Simulation summary

PBE0-D3(BJ) gives gaseous AsCl2Br a central-atom-to-ligand As-Cl distance of 2.170 Å, a central-atom-to-ligand As-Br distance of 2.329 Å, an IAO net atomic charge on the central arsenic atom of 0.75 e and a QTAIM charge on the central As of 1.28 e.
ωB97X-D3(BJ) predicts that gaseous AsClBr (name: bromochloroarsenic) has an arsenic–chlorine distance of 2.151 Å, an arsenic–bromine distance of 2.300 Å and a bromine–arsenic–chlorine angle of 100 degrees.